DFT results

Calculations on the first intermediate in the aqueous cleavage of the Si-P bond of SiH2(OH)-PH2 (a cluster model of phosphorus-doped silicon) by OH⁻ with N(CH3)4⁺ (3 further explicit waters, etchant at 1 mol/L, its parts already together, associative path; at this point: adduct) with B3LYP-D4/C-PCM yield a Si–P distance to the leaving group of 2.498 Å.

Calculations on the intermediate in the aqueous oxidation of the Si-P bond of SiH2(OH)-PH2 (a cluster model of phosphorus-doped silicon) by H2O2 with NH3 (3 further explicit waters, etchant at 1 mol/L, its parts already together, multistep oxidation; at this point: adduct) with B3LYP-D4/C-PCM yield a Si–P distance to the leaving group of 2.307 Å.